Relaxed structures from a DFT study of interstitial Ag at the Cd core of the Frank partial of interstitial type in CdTe (F-43m)

They can include metastable forms and reference structures, such as a clean host or a free molecule. Learned potentials proposed many of the starting structures, and made any amorphous part.

The defect in the dipole's cell (AgCd312Te312, charge +1), relaxed in r2SCAN:
625
Lattice="24.1519 -24.6526 0.0031 23.9229 24.6526 -0.1369 0 0 18.5481" pbc="T T T"
Te 33.577 3.376 -0.084
Cd 28.037 4.236 -0.055
Te 41.421 5.051 -0.126
Cd 35.871 5.181 -0.053
Te 19.867 7.141 -0.053
Te 28.051 7.091 -0.079
Cd 22.59 8.015 -0.066
Te 35.946 8.001 -0.122
Cd 30.721 8.118 -0.095
Cd 38.498 9.314 -0.132
Te 22.676 10.867 -0.084
Te 30.768 10.986 -0.107
Cd 25.37 11.795 -0.095
Cd 17.414 12.192 -0.066
Cd 33.303 12.32 -0.119
Te 25.419 14.637 -0.112
Te 17.386 15.024 -0.091
Cd 28.08 15.628 -0.118
Te 28.079 18.465 -0.131
Cd 27.93 -18.437 -0.024
Te 27.93 -15.619 -0.02
Cd 30.62 -14.768 -0.016
Cd 22.649 -14.656 -0.021
Te 14.69 -12.508 0.016
Te 30.63 -11.95 -0.022
Te 22.642 -11.825 -0.018
Cd 33.399 -11.357 -0.021
Cd 17.261 -11.247 -0.002
Cd 25.311 -10.846 -0.023
Te 9.512 -9.493 0.011
Te 33.358 -8.501 -0.028
Te 17.366 -8.405 -0.001
Cd 12.056 -8.164 0.033
Te 25.347 -8.006 -0.025
Cd 36.14 -7.99 -0.02
Cd 19.944 -7.158 -0.018
Cd 28.049 -7.104 -0.026
Cd 6.769 -5.109 0.023
Te 36.09 -5.106 0.017
Te 19.975 -4.298 -0.017
Te 28.118 -4.251 -0.029
Cd 30.861 -3.439 -0.025
Cd 22.65 -3.301 -0.027
Te 6.718 -2.29 0.007
Cd 4.057 -1.398 -0.009
Te 30.887 -0.539 -0.011
Te 22.639 -0.444 -0.035
Cd 17.059 0.313 -0.023
Cd 25.363 0.463 -0.038
Cd 33.561 0.456 0.012
Cd 41.733 2.255 -0.046
Te 17.021 3.328 0.027
Te 25.318 3.316 -0.049
Cd 19.748 4.258 -0.028
Te 11.859 8.556 0.031
Cd 14.698 8.773 -0.024
Te 14.637 11.643 -0.044
Te 12.227 -5.338 0.059
Cd 11.827 5.798 0.302
Cd 37.814 2.002 0.643
Te 8.079 1.552 2.017
Te 43.113 -2.348 2.137
Cd 40.499 -1.39 2.108
Cd 13.669 -1.032 2.102
Cd 39.902 5.751 2.134
Te 40.233 -5.8 2.204
Cd 42.989 -5.16 2.189
Te 16.013 -4.68 2.244
Cd 8.059 -1.246 2.238
Te 40.23 1.39 2.154
Cd 5.375 2.387 2.19
Cd 45.564 2.401 2.171
Te 12.866 4.111 2.243
Cd 32.142 4.292 2.244
Te 37.4 4.373 2.165
Te 32.108 7.189 2.223
Cd 26.668 8.02 2.238
Cd 34.55 8.705 2.226
Te 26.731 10.869 2.223
Te 34.689 11.542 2.213
Cd 21.374 11.864 2.238
Cd 29.396 11.895 2.212
Te 21.411 14.701 2.218
Te 29.458 14.747 2.2
Cd 24.103 15.6 2.208
Cd 16.091 16.031 2.232
Cd 32.047 15.953 2.198
Te 24.109 18.433 2.189
Cd 26.763 19.41 2.189
Cd 24.134 23.215 2.164
Te 24.251 -23.265 2.29
Te 21.408 -19.442 2.31
Cd 24.034 -18.417 2.303
Te 16.006 -16.087 2.307
Te 31.926 -15.756 2.29
Te 23.974 -15.593 2.301
Cd 18.607 -14.914 2.306
Cd 26.632 -14.625 2.293
Te 34.69 -12.357 2.319
Te 18.657 -12.08 2.309
Te 26.645 -11.796 2.296
Cd 13.294 -11.748 2.344
Cd 21.268 -10.929 2.299
Cd 29.347 -10.918 2.294
Te 37.436 -9.064 2.292
Te 21.314 -8.082 2.298
Te 29.386 -8.08 2.29
Cd 15.949 -7.536 2.286
Cd 32.14 -7.341 2.285
Cd 23.983 -7.081 2.294
Te 8.227 -5.869 2.316
Te 32.19 -4.461 2.29
Te 24.035 -4.23 2.287
Cd 34.967 -3.757 2.316
Cd 18.568 -3.394 2.302
Cd 26.739 -3.315 2.288
Te 2.848 -2.407 2.326
Te 35.073 -0.779 2.266
Te 18.516 -0.509 2.299
Te 26.765 -0.459 2.285
Cd 29.486 0.437 2.305
Cd 21.219 0.475 2.279
Te 21.171 3.337 2.288
Te 29.453 3.302 2.261
Cd 23.907 4.228 2.273
Cd 15.653 4.591 2.27
Te 5.051 5.2 2.277
Cd 7.698 6.089 2.284
Te 23.965 7.081 2.253
Te 15.842 7.511 2.284
Cd 18.594 8.222 2.267
Te 18.644 11.081 2.254
Cd 13.346 12.723 2.28
Te 13.432 -8.912 2.369
Cd 10.802 -4.605 2.374
Cd 10.54 9.471 2.382
Te 10.874 -1.767 2.468
Cd 37.074 0.083 4.234
Te 39.034 -2.034 4.42
Te 44.26 1.394 4.444
Cd 41.616 2.319 4.448
Cd 38.915 -4.834 4.529
Cd 44.391 -1.416 4.461
Te 4.016 1.436 4.499
Cd 8.981 2.359 4.543
Cd 35.889 4.966 4.53
Te 41.369 5.103 4.461
Cd 11.785 5.474 4.451
Te 36 7.836 4.483
Cd 30.718 8.111 4.541
Cd 38.5 9.266 4.491
Te 30.766 10.982 4.531
Cd 25.374 11.8 4.541
Cd 33.295 12.33 4.535
Te 25.428 14.644 4.526
Cd 28.09 15.642 4.517
Cd 20.118 15.699 4.535
Te 20.126 18.521 4.509
Te 28.108 18.482 4.501
Cd 22.809 19.413 4.506
Te 22.861 22.244 4.481
Cd 25.522 -22.246 4.578
Te 25.308 -19.421 4.614
Cd 20.078 -18.52 4.62
Cd 27.945 -18.444 4.602
Te 20.009 -15.711 4.626
Te 27.927 -15.624 4.605
Cd 30.612 -14.766 4.589
Cd 22.642 -14.652 4.618
Te 14.704 -12.549 4.643
Te 30.631 -11.947 4.608
Te 22.637 -11.822 4.62
Cd 33.392 -11.315 4.632
Cd 17.255 -11.237 4.616
Cd 25.308 -10.848 4.615
Te 33.359 -8.47 4.611
Te 17.345 -8.39 4.603
Te 25.346 -8.008 4.612
Cd 36.14 -7.951 4.6
Cd 19.936 -7.177 4.616
Cd 28.05 -7.109 4.609
Cd 6.8 -5.079 4.612
Te 36.089 -5.065 4.614
Te 19.979 -4.316 4.602
Te 28.11 -4.257 4.606
Cd 14.696 -3.936 4.637
Cd 30.85 -3.437 4.605
Cd 22.65 -3.307 4.602
Te 6.83 -2.248 4.581
Cd 4.144 -1.384 4.624
Te 30.905 -0.545 4.608
Te 22.636 -0.45 4.593
Cd 17.111 0.41 4.625
Cd 33.634 0.355 4.585
Cd 25.353 0.46 4.601
Te 25.322 3.313 4.589
Te 33.55 3.307 4.566
Te 16.976 3.366 4.588
Cd 28.039 4.236 4.577
Cd 19.73 4.257 4.598
Te 8.978 5.164 4.607
Te 19.867 7.141 4.588
Te 28.048 7.091 4.557
Cd 22.592 8.014 4.573
Te 11.844 8.318 4.635
Cd 14.651 8.739 4.588
Te 22.681 10.867 4.557
Te 14.602 11.606 4.603
Cd 17.381 12.165 4.569
Te 17.371 15.001 4.554
Te 9.508 -9.486 4.664
Cd 12.033 -8.12 4.688
Te 14.592 -1.078 4.688
Te 12.144 -5.287 4.76
Te 11.724 1.76 4.946
Cd 11.556 -1.098 5.093
Cd 37.696 1.921 6.076
Cd 40.516 -1.373 6.714
Te 40.235 -5.8 6.844
Cd 42.992 -5.157 6.833
Te 43.123 -2.348 6.789
Te 7.689 1.392 6.809
Te 40.434 1.424 6.818
Cd 45.512 2.365 6.772
Cd 40.003 5.799 6.808
Cd 34.589 8.633 6.798
Te 34.706 11.482 6.827
Cd 29.39 11.893 6.845
Te 29.45 14.744 6.837
Cd 24.102 15.605 6.842
Cd 32.027 15.972 6.837
Te 24.115 18.44 6.823
Cd 26.773 19.42 6.814
Cd 24.125 23.24 6.798
Te 24.246 -23.239 6.9
Te 21.383 -19.467 6.935
Te 29.216 -19.4 6.931
Cd 24.009 -18.437 6.923
Te 31.913 -15.706 6.922
Te 23.964 -15.611 6.933
Cd 18.616 -14.876 6.939
Cd 26.627 -14.654 6.929
Te 34.694 -12.39 6.93
Te 18.649 -12.048 6.942
Te 26.628 -11.823 6.932
Cd 29.328 -10.961 6.93
Cd 21.269 -10.919 6.939
Te 37.422 -9.04 6.923
Te 21.312 -8.074 6.937
Te 29.348 -8.124 6.929
Cd 32.093 -7.394 6.934
Cd 23.983 -7.076 6.93
Te 16.097 -4.756 6.936
Te 32.105 -4.531 6.929
Te 24.027 -4.226 6.926
Cd 18.611 -3.383 6.921
Cd 26.735 -3.315 6.925
Te 2.847 -2.392 6.923
Te 18.554 -0.505 6.922
Te 26.763 -0.46 6.92
Cd 29.492 0.432 6.917
Cd 21.242 0.478 6.912
Cd 5.09 2.445 6.889
Te 21.163 3.34 6.915
Te 29.442 3.296 6.897
Cd 23.9 4.228 6.904
Cd 32.131 4.277 6.884
Te 37.408 4.59 6.919
Cd 7.724 6.154 6.915
Te 23.967 7.08 6.889
Te 32.113 7.174 6.854
Te 15.82 7.496 6.919
Cd 26.668 8.018 6.875
Cd 18.591 8.222 6.905
Cd 10.546 9.418 6.924
Te 26.728 10.866 6.859
Te 18.637 11.081 6.891
Cd 21.37 11.867 6.872
Cd 13.338 12.746 6.92
Te 21.409 14.707 6.857
Cd 16.08 16.031 6.87
Te 16.016 -16.047 6.959
Cd 13.298 -11.783 6.957
Te 13.446 -8.95 6.979
Cd 15.977 -7.607 6.951
Te 8.168 -5.853 6.962
Cd 34.892 -3.926 6.965
Cd 8.083 -1.422 6.963
Te 34.747 -0.993 6.991
Cd 15.915 4.543 6.979
Cd 10.7 -4.529 7.093
Te 12.987 4.726 7.106
Te 10.758 -1.76 7.609
Te 12.027 2.142 7.652
Cd 37.006 -0.195 8.505
Te 14.544 -0.914 8.827
Cd 9.228 2.521 8.814
Cd 38.885 -4.842 9.148
Te 39.066 -2.036 9.051
Cd 44.354 -1.433 9.146
Te 44.299 1.385 9.127
Cd 38.508 9.289 9.147
Cd 33.304 12.314 9.133
Te 28.078 18.466 9.141
Cd 22.819 19.426 9.139
Te 22.846 22.257 9.119
Cd 25.459 -22.228 9.239
Te 25.292 -19.406 9.245
Cd 27.931 -18.433 9.248
Te 33.36 -8.492 9.247
Te 25.34 -8.012 9.249
Cd 28.042 -7.116 9.249
Te 28.097 -4.266 9.246
Cd 14.671 -3.758 9.164
Cd 22.645 -3.306 9.248
Te 22.632 -0.448 9.241
Cd 25.354 0.459 9.241
Te 3.937 1.425 9.231
Cd 41.683 2.335 9.15
Te 25.314 3.312 9.224
Te 33.527 3.281 9.205
Cd 28.032 4.23 9.215
Cd 19.749 4.255 9.245
Cd 35.72 5.103 9.191
Te 41.399 5.111 9.151
Te 9.061 5.261 9.224
Te 19.868 7.14 9.221
Te 28.05 7.087 9.191
Te 35.964 7.918 9.168
Cd 22.591 8.013 9.206
Cd 30.718 8.116 9.164
Cd 14.7 8.776 9.25
Te 22.677 10.865 9.191
Te 30.767 10.984 9.16
Te 14.639 11.647 9.228
Cd 25.369 11.794 9.177
Cd 17.414 12.205 9.213
Te 25.418 14.636 9.16
Te 17.381 15.038 9.196
Cd 28.079 15.629 9.154
Cd 20.129 15.725 9.175
Te 20.13 18.548 9.16
Cd 20.111 -18.507 9.26
Te 20.009 -15.702 9.259
Te 27.931 -15.616 9.253
Cd 30.622 -14.763 9.258
Cd 22.646 -14.655 9.252
Te 14.686 -12.529 9.294
Te 30.633 -11.946 9.253
Te 22.637 -11.825 9.255
Cd 17.255 -11.256 9.273
Cd 33.402 -11.347 9.254
Cd 25.308 -10.852 9.25
Te 9.514 -9.5 9.276
Te 17.363 -8.412 9.274
Cd 12.058 -8.17 9.301
Cd 36.135 -7.948 9.252
Cd 19.94 -7.163 9.257
Te 12.23 -5.344 9.33
Cd 6.767 -5.106 9.294
Te 36.07 -5.064 9.297
Te 19.971 -4.303 9.258
Cd 30.834 -3.442 9.252
Te 6.714 -2.287 9.28
Cd 4.054 -1.394 9.267
Te 30.816 -0.553 9.275
Cd 17.061 0.311 9.25
Te 17.022 3.326 9.301
Te 11.862 8.56 9.305
Cd 33.543 0.241 9.361
Cd 37.695 2.216 9.499
Cd 11.829 5.802 9.576
Te 8.08 1.553 11.287
Te 42.991 -2.307 11.446
Cd 13.673 -1.033 11.374
Te 40.208 1.442 11.435
Cd 45.557 2.404 11.427
Cd 24.127 23.217 11.44
Te 40.204 -5.762 11.494
Cd 42.96 -5.126 11.468
Te 16.012 -4.681 11.519
Cd 40.339 -1.364 11.49
Cd 8.064 -1.244 11.508
Cd 5.377 2.39 11.456
Te 29.438 3.302 11.539
Te 12.867 4.113 11.516
Cd 23.906 4.226 11.548
Cd 32.122 4.302 11.5
Te 37.383 4.397 11.481
Cd 15.654 4.592 11.543
Te 5.052 5.203 11.548
Cd 39.938 5.759 11.464
Te 23.965 7.079 11.525
Te 32.095 7.197 11.491
Cd 26.667 8.019 11.507
Cd 18.596 8.222 11.54
Cd 34.531 8.714 11.47
Te 26.732 10.867 11.493
Te 18.645 11.082 11.526
Te 34.686 11.545 11.472
Cd 21.375 11.867 11.511
Cd 29.395 11.895 11.478
Cd 13.347 12.729 11.549
Te 21.412 14.705 11.489
Te 29.46 14.747 11.468
Cd 24.104 15.601 11.48
Cd 32.047 15.955 11.459
Cd 16.08 16.067 11.513
Te 24.109 18.434 11.458
Cd 26.764 19.411 11.461
Te 24.245 -23.263 11.552
Te 21.41 -19.44 11.579
Cd 24.037 -18.415 11.573
Te 16.001 -16.084 11.603
Te 31.927 -15.754 11.564
Te 23.974 -15.591 11.572
Cd 18.608 -14.912 11.585
Cd 26.633 -14.624 11.567
Te 34.691 -12.354 11.593
Te 18.654 -12.079 11.586
Te 26.647 -11.794 11.569
Cd 13.294 -11.75 11.618
Cd 21.266 -10.93 11.574
Cd 29.348 -10.915 11.568
Te 37.433 -9.059 11.552
Te 13.432 -8.914 11.642
Te 21.312 -8.083 11.573
Te 29.39 -8.077 11.564
Cd 15.949 -7.537 11.561
Cd 32.144 -7.33 11.561
Cd 23.981 -7.083 11.569
Te 8.23 -5.868 11.583
Cd 10.805 -4.604 11.642
Te 32.193 -4.452 11.557
Te 24.03 -4.233 11.563
Cd 34.954 -3.656 11.591
Cd 18.567 -3.396 11.578
Cd 26.735 -3.318 11.566
Te 2.84 -2.406 11.599
Te 35.18 -0.736 11.551
Te 18.515 -0.51 11.574
Te 26.749 -0.462 11.569
Cd 29.467 0.435 11.602
Cd 21.218 0.473 11.556
Te 21.17 3.335 11.562
Cd 7.7 6.091 11.557
Te 15.844 7.512 11.556
Te 10.878 -1.766 11.737
Cd 10.541 9.474 11.655
Cd 37.779 1.879 13.041
Cd 44.373 -1.436 13.733
Cd 33.67 0.394 13.733
Te 44.316 1.38 13.726
Cd 41.683 2.287 13.708
Cd 11.784 5.473 13.724
Cd 25.529 -22.243 13.834
Te 36.085 -5.083 13.843
Cd 38.913 -4.743 13.826
Te 6.838 -2.251 13.85
Te 38.839 -1.948 13.784
Te 4.021 1.436 13.764
Cd 8.978 2.358 13.816
Te 33.54 3.348 13.828
Te 41.397 5.076 13.762
Te 28.042 7.095 13.831
Te 35.974 7.917 13.759
Cd 22.594 8.013 13.846
Cd 30.708 8.121 13.811
Cd 38.51 9.285 13.793
Te 22.684 10.866 13.827
Te 30.762 10.99 13.801
Cd 25.377 11.798 13.813
Cd 17.38 12.168 13.838
Cd 33.287 12.344 13.79
Te 25.433 14.641 13.795
Te 17.371 15.004 13.817
Cd 28.095 15.639 13.789
Cd 20.116 15.707 13.803
Te 20.123 18.529 13.768
Te 28.113 18.479 13.769
Cd 22.811 19.407 13.776
Te 22.85 22.238 13.751
Te 25.31 -19.418 13.884
Cd 20.094 -18.514 13.894
Cd 27.948 -18.444 13.874
Te 20.013 -15.707 13.902
Te 27.927 -15.623 13.879
Cd 30.613 -14.767 13.863
Cd 22.647 -14.649 13.892
Te 14.703 -12.534 13.923
Te 30.63 -11.948 13.882
Te 22.64 -11.819 13.893
Cd 33.391 -11.318 13.906
Cd 17.259 -11.23 13.895
Cd 25.311 -10.844 13.887
Te 9.504 -9.474 13.93
Te 33.358 -8.474 13.883
Te 17.346 -8.386 13.879
Te 25.351 -8.003 13.886
Cd 36.141 -7.96 13.863
Cd 19.937 -7.175 13.892
Cd 28.055 -7.1 13.88
Cd 6.805 -5.082 13.883
Te 19.98 -4.314 13.879
Te 28.122 -4.247 13.881
Cd 14.696 -3.933 13.91
Cd 30.864 -3.423 13.866
Cd 22.652 -3.306 13.88
Cd 4.155 -1.384 13.888
Te 30.943 -0.526 13.881
Te 22.635 -0.449 13.872
Cd 17.111 0.411 13.9
Cd 25.351 0.461 13.886
Te 25.318 3.315 13.868
Te 16.976 3.367 13.862
Cd 28.034 4.241 13.853
Cd 19.731 4.257 13.872
Cd 35.815 5.084 13.85
Te 8.977 5.164 13.881
Te 19.868 7.14 13.86
Te 11.844 8.318 13.908
Cd 14.651 8.739 13.86
Te 14.602 11.606 13.872
Cd 12.032 -8.113 13.957
Te 12.142 -5.281 14.031
Te 14.591 -1.075 13.961
Te 11.721 1.76 14.215
Cd 11.555 -1.099 14.363
Ag 36.642 -0.172 14.366
Cd 40.484 -1.409 15.98
Cd 37.743 1.878 15.968
Cd 45.561 2.383 16.042
Cd 24.147 23.239 16.048
Te 40.243 -5.809 16.1
Cd 43 -5.166 16.104
Te 43.106 -2.357 16.064
Te 7.686 1.39 16.081
Te 40.536 1.397 16.106
Cd 40.023 5.79 16.107
Te 32.103 7.197 16.126
Cd 34.553 8.694 16.076
Te 26.73 10.869 16.135
Te 34.689 11.533 16.098
Cd 21.371 11.863 16.142
Cd 29.394 11.894 16.123
Te 21.412 14.702 16.119
Te 29.452 14.745 16.112
Cd 24.107 15.597 16.112
Cd 16.079 16.023 16.134
Cd 32.03 15.97 16.113
Te 24.123 18.432 16.088
Cd 26.78 19.416 16.084
Te 24.284 -23.24 16.168
Te 21.396 -19.457 16.21
Te 29.212 -19.402 16.205
Cd 24.02 -18.431 16.198
Te 16.029 -16.053 16.245
Te 31.911 -15.71 16.196
Te 23.969 -15.607 16.207
Cd 18.622 -14.873 16.219
Cd 26.632 -14.651 16.203
Te 34.693 -12.395 16.204
Te 18.655 -12.045 16.217
Cd 13.294 -11.763 16.235
Te 26.628 -11.821 16.206
Cd 29.328 -10.961 16.204
Cd 21.275 -10.916 16.214
Te 37.422 -9.051 16.189
Te 21.317 -8.07 16.211
Te 29.345 -8.123 16.203
Cd 15.977 -7.6 16.226
Cd 32.09 -7.405 16.206
Cd 23.989 -7.07 16.203
Te 8.169 -5.854 16.237
Te 16.096 -4.75 16.211
Te 32.108 -4.538 16.197
Te 24.037 -4.22 16.201
Cd 34.911 -4.033 16.209
Cd 18.611 -3.38 16.196
Cd 26.746 -3.307 16.199
Te 2.865 -2.397 16.187
Cd 8.084 -1.423 16.237
Te 18.553 -0.502 16.198
Te 26.787 -0.451 16.195
Cd 29.522 0.44 16.193
Cd 21.241 0.48 16.19
Cd 5.084 2.442 16.162
Te 21.163 3.342 16.191
Te 29.445 3.304 16.172
Cd 23.899 4.232 16.182
Cd 32.123 4.304 16.153
Te 37.405 4.649 16.152
Cd 7.721 6.151 16.189
Te 23.967 7.083 16.165
Te 15.819 7.496 16.193
Cd 26.668 8.021 16.153
Cd 18.59 8.22 16.177
Cd 10.544 9.413 16.198
Te 18.637 11.078 16.159
Cd 13.338 12.736 16.191
Te 13.442 -8.931 16.253
Te 34.736 -1.065 16.252
Cd 15.913 4.544 16.253
Cd 10.699 -4.527 16.367
Te 12.985 4.724 16.379
Te 10.759 -1.757 16.88
Te 12.023 2.14 16.922
Cd 36.954 -0.245 17.862
Te 14.542 -0.911 18.104
Cd 9.222 2.518 18.088
Te 39.051 -2.076 18.333
Cd 38.909 -4.881 18.414
Cd 14.669 -3.755 18.44
Cd 44.417 -1.429 18.371
Te 44.371 1.381 18.389
Cd 20.135 15.707 18.442
Te 20.146 18.527 18.42
Cd 22.833 19.412 18.407
Te 22.895 22.242 18.374
Cd 25.465 -22.231 18.524
Te 25.292 -19.408 18.524
Cd 20.103 -18.516 18.537
Te 20.015 -15.708 18.533
Te 3.943 1.422 18.509
Te 9.059 5.258 18.499
